1. Lu17Al15O48 (space group P-1, no. 2): DFT (r2SCAN) shear modulus μ 120 GPa, Young's modulus of elasticity 305 GPa
2. TlHf9TaO21 (space group P-1, no. 2): hybrid DFT (HSE06) calculated smallest direct gap 3.76 eV
3. LiCuAl2S4 (space group Pc, no. 7): DFT (r2SCAN) D_calc 2.76 g/cm^3, ΔE vs. competing phases 8 meV atom⁻¹, energy of cohesion 4.27 eV/atom
4. BaLaF5 (space group C2/c, no. 15): r2SCAN+U volume per atom 16.5 Å^3/atom
5. Mg6CoO7 (space group R-3, no. 148): hybrid DFT (HSE06) calculated smallest direct gap 4.63 eV, D_calc 4.03 g/cm^3, ΔE vs. competing phases 3 meV atom⁻¹
6. Li2HgSnTe4 (space group I-4, no. 82): DFT (r2SCAN) formation enthalpy -0.58 eV/atom
7. Cu16Zn8TiSi7Te16S16 (space group P2): r2SCANh volume per atom 22.0 Å^3/atom
8. Tl23Cu8MoIBr47 (space group P1, no. 1): r2SCAN+U+rVV10 formation enthalpy -0.73 eV/atom
9. Mg2MnN2 (space group I4/mmm): r2SCAN+rVV10 D_calc 3.73 g/cm^3, ΔE vs. competing phases 163 meV atom⁻¹, energy of cohesion 4.04 eV/atom
10. Nb2VC3 (space group P4/nmm, no. 129), (0 0 1) slab: DFT (r2SCAN) H2O adsorption energy ΔE_ads in the molecular state from r2SCAN -0.77 eV
11. ZrNbGa4 (space group Cmcm, no. 63), (0 0 1) slab, sites: 2: the study of adsorption in the RPA (on RPBE's orbitals and structures) energy of on-top CO relative to the most favourable alternative site in the random-phase approximation -0.56 eV
12. Y2SnSb (space group Cmcm, no. 63): DFT (r2SCAN) mean formation energy of a set of vacancies 1.85 eV
13. NaSnSi3P4 (space group C2/m): r2SCAN+rVV10 D_calc 2.89 g/cm^3, ΔE vs. competing phases 17 meV atom⁻¹, energy of cohesion 3.96 eV/atom
14. Na2Sn(OH)6 (space group R-3), (10-11) surface: DFT (r2SCAN) surface energy γ 0.31 J/m^2
15. Si41C39 (space group Cm): an optimally tuned hybrid (PBE-based) tuned short-range Fock exchange fraction α 24.2 %, spread of the Wannier function used for tuning 2.05 Å²
16. Ni2CuAl (space group P-3m1, no. 164), (0001) slab, slab: large: DFT (r2SCAN) r2SCAN-calculated carbon adsorption energy ΔE_C 4.20 eV, ΔE_CH3* (r2SCAN) 0.60 eV, ΔE(C*) − ΔE(CH3*) computed with r2SCAN 3.60 eV